According to DFT (PBEsol), the Si vacancy on Ca/Si-terminated CrB-type CaSi(001) (ideal cut) (remark: the same calculation in r2SCAN missed its lab check on pure metals' adatoms; may not be converged with the cell's size; this ideal face wouldn't be stable in equilibrium) has an activation energy for migration along [100] of 1.42 eV and a migration barrier perpendicular to [100] of 1.42 eV. At the DFT (r2SCAN) level, interstitial Zr in ZrAl in Cmcm (remark: this method missed its lab check on diffusion in compounds; its lowest form is Zr on Al's site plus Al interstitial) shows a migration barrier along c of 0.93 eV, an activation enthalpy for diffusion parallel to c, ΔH_f + ΔH_m, at stoichiometry and 300 °C of 4.53 eV and a migration energy along c, referenced to the lowest-energy metastable state on the migration path of 0.63 eV. At the DFT (PBEsol) level, diffusion of the As interstitial or interstitialcy along the Σ19 (331)[1-10] symmetric tilt grain boundary in diamond-cubic Si (defect charge 0) (remark: not checked against measurements; may depend on the cell's width) shows a migration energy barrier in the [11-6] direction of 1.93 eV, a lowest-direction migration energy relative to bulk of 0.06 eV and a migration barrier in the easiest direction minus the bulk's, plus the segregation energy of -1.53 eV. At the PBEsol on r²SCAN geometries level, Pd diffusion by exchange with a vacancy in cubic nickel monoaluminide in Pm-3m (substituting for Al, as a complex with a vacant Al site) (remark: not checked against measurements; an upper bound; activation energies built on it missed their lab check) shows a migration energy for three-dimensional diffusion of 2.30 eV and a highest saddle-point energy for solute jumps, relative to the most stable solute–vacancy pair of 1.12 eV. At the DFT (PBEsol) level, the Cu adatom on fcc Cu(331) (in a larger cell of 180 sites, ideal cut) (remark: the same calculation in r2SCAN missed its lab check) shows an activation energy for migration along [-110] of 0.36 eV and a migration barrier perpendicular to [-110] of 0.88 eV. According to RPBE on r²SCAN geometries, Si diffusion by exchange with a vacancy in cubic rhodium in Fm-3m (substituting for Rh, as a complex with a vacant Rh site) (remark: not checked against measurements) has a migration energy for three-dimensional diffusion of 1.04 eV, a highest saddle-point energy for solute jumps, relative to the most stable solute–vacancy pair of 0.39 eV and a solute–vacancy binding energy (positive = attractive) of 0.16 eV. At the DFT (PBEsol) level, vacancy-mediated N diffusion on the C sublattice in 4H-silicon carbide (path: the lowest for long-range travel within one plane, charge -1) (remark: not checked against measurements) shows a migration energy of 3.37 eV. According to HSE06 on r²SCAN geometries, Co diffusion by exchange with a vacancy in tetragonal AlTiN2 in I41/amd (ordered compound, not a random alloy, X_N–V_N pair (X = migrating atom)) (remark: not checked against measurements; a lower path may be missing; a hybrid on so coarse a k-mesh is unreliable in a metal; activation energies built on it missed their lab check) has a migration energy for three-dimensional diffusion of 3.74 eV.